compound & space group & case & theory & remark & defect formation enthalpy ΔH$_f$ [eV] \\
\hline
Ca$_2$PdIn & P4/mmm & neutral Ca-site vacancy, pure-element reservoirs, 32-atom supercell & r²SCAN+SOC & doubtful & 1.1 \\
La$_2$RhAu$_3$Zn$_4$ & P$\bar{4}$m2 & neutral antisite La on the Au sublattice (4-fold site), pure-element reservoirs, 30-atom supercell & r²SCAN+SOC & doubtful: it includes the strain energy of another functional's geometry & 1.4 \\
Ta$_4$AlSi & P4/mcc & neutral Ta-site vacancy, pure-element reservoirs, 24-atom supercell & r²SCAN-L & doubtful: it includes the strain energy of another functional's geometry & 3.1 \\
Pd$_3$Ni$_5$Ge$_4$ & Pm & neutral interstitial C, pure-element reservoirs, 24-atom supercell & MACE-MPA-0 (machine-learned potential) & - & 2.2 \\
Zr$_4$CuC$_2$N & R$\bar{3}$m & neutral C-site vacancy, pure-element reservoirs, 32-atom supercell & r2SCAN & doubtful: the cells may differ in a second way, such as a distortion that only some of them made, so their differences needn't come from the stated change & 2.4 \\
LaPbSbO$_6$ & P312 & neutral interstitial H, pure-element reservoirs, 27-atom supercell & PBEsol & - & -0.2 \\
In$_3$AlN$_3$P & P3m1 & neutral N self-interstitial, pure-element reservoirs, 32-atom supercell & LDA & doubtful: it includes the strain energy of another functional's geometry & 0.5 \\
PdAu$_4$In & C2/m & neutral Au-site vacancy (next to 7 Au, 3 In and 2 Pd), pure-element reservoirs, 36-atom supercell & PET-OMAD-S (machine-learned potential) & - & 0.6 \\
MgPt6Sn & P4/mmm & neutral Pt vacancy (next to 4 Mg and 8 Pt), 32-atom cell, from the pure elements & mBEEF & doubtful: it includes the strain energy of another functional's geometry & 2.5 \\
AgZn$_2$GaO$_4$ & I$\bar{4}$2m & neutral Ag-site vacancy, pure-element reservoirs, 32-atom supercell & r²SCAN+SOC & doubtful: it includes the strain energy of another functional's geometry & 1.1 \\
MgLa$_2$Ni$_3$Sb$_4$ & P$\bar{4}$m2 & neutral Sb-site vacancy (site 1 of 3), pure-element reservoirs, 30-atom supercell & HSE06 & doubtful: it includes the strain energy of another functional's geometry & 1.3 \\
HfPtAl & P31m & neutral Pt-site vacancy (next to 6 Al and 3 Hf), pure-element reservoirs, 27-atom supercell & HSE06 & doubtful: it includes the strain energy of another functional's geometry & 4.0 \\
Ni5AlSe2 & - & neutral Ni-on-Al antisite in a sheet, 32-atom cell, from the pure elements & SevenNet-0 (machine-learned potential) & - & 2.5 \\
K$_2$HfPoO$_6$ & Fm$\bar{3}$m & neutral K-site vacancy, pure-element reservoirs, 30-atom supercell & PET-MAD-S 1.6 (machine-learned potential) & - & 5.1 \\
ScHf3N4 & Pm-3m & neutral N vacancy (next to 4 Hf and 2 Sc), 32-atom cell, from the pure elements & PBEsol & - & 4.0 \\
Ni$_6$In$_2$N & Fm$\bar{3}$m & neutral N-site vacancy, pure-element reservoirs, 36-atom supercell & HSE06 & doubtful: it includes the strain energy of another functional's geometry & 0.9 \\
NbW$_3$Mo$_2$C$_3$ & P3m1 & neutral W-site vacancy (site 3 of 3), pure-element reservoirs, 36-atom supercell & PBEsol & - & 2.7 \\
RbAlC$_2$O$_6$ & R$\bar{3}$ & neutral Al-site vacancy, pure-element reservoirs, 40-atom supercell & r2SCAN & - & 13.1 \\
ScPt$_2$Sn & P6$_3$/mmc & neutral Sc self-interstitial, pure-element reservoirs, 32-atom supercell & r2SCAN & doubtful & -0.1 \\
Al$_3$AsSb$_2$ & I$\bar{4}$m2 & neutral Sb-site vacancy, pure-element reservoirs, 54-atom supercell & LDA & doubtful: it includes the strain energy of another functional's geometry & 3.6 \\
Ag$_2$Cu & P$\bar{3}$m1 & neutral Cu-site vacancy (12-fold site), copper-rich, 36 atoms/cell & SOGGA & doubtful: it includes the strain energy of another functional's geometry & 1.2 \\
K2YSbTe4 & P2/m & neutral Y vacancy, 32-atom cell, from the pure elements & BLYP & doubtful: it includes the strain energy of another functional's geometry & 6.7 \\
Sc$_2$MnPd$_9$ & P4/mmm & neutral antisite Mn on the Pd sublattice (site 1 of 4), pure-element reservoirs, 24-atom supercell & HSE06 & doubtful: it includes the strain energy of another functional's geometry & -0.7 \\
Ga$_3$Al$_2$P$_2$Sb$_3$ & R3m & neutral antisite Ga on the Al sublattice (next to 3 P and 1 Sb), pure-element reservoirs, 30-atom supercell & r²SCAN+SOC & doubtful: it includes the strain energy of another functional's geometry & 0.4 \\
Zr4C3P & P63/mmc & neutral H interstitial, 48-atom cell, from the pure elements & vdW-DF3-opt2 & doubtful: it includes the strain energy of another functional's geometry & 0.7 \\
Ni$_2$CuAl$_2$ & R3m & neutral Al-site vacancy (next to 6 Al, 3 Cu and 3 Ni), pure-element reservoirs, 35-atom supercell & BEEF-vdW & doubtful: it includes the strain energy of another functional's geometry & 1.1 \\
SrHfZr$_2$N$_4$ & R3m & neutral Sr-site vacancy, pure-element reservoirs, 32-atom supercell & PET-OMAD-S (machine-learned potential) & - & 1.6 \\
La6CoTe2 & P31m & neutral La vacancy (14-fold site), 27-atom cell, from the pure elements & PET-OMat-S (machine-learned potential) & - & 1.3 \\
HfZr$_4$Se$_7$Te$_3$ & P3m1 & neutral Zr-site vacancy (site 4 of 4), pure-element reservoirs, 45-atom supercell & r²SCAN+D3(BJ)+SOC & doubtful: it includes the strain energy of another functional's geometry & 8.1 \\
HfPt$_3$Se$_5$Te$_3$ & P3m1 & neutral Pt-site vacancy (site 3 of 3), pure-element reservoirs, 36-atom supercell & HSE06+D3(BJ) & doubtful: it includes the strain energy of another functional's geometry & 3.6 \\
MoRh$_7$ & Fm$\bar{3}$m & neutral Rh-site vacancy (next to 2 Mo and 10 Rh), molybdenum-rich, 32 atoms/cell & HSE06 & doubtful: it includes the strain energy of another functional's geometry & 2.4 \\
CuBiHfS$_4$ & Imma & neutral Hf-site vacancy, pure-element reservoirs, 28-atom supercell & PET-OMat-S (machine-learned potential) & - & 7.0 \\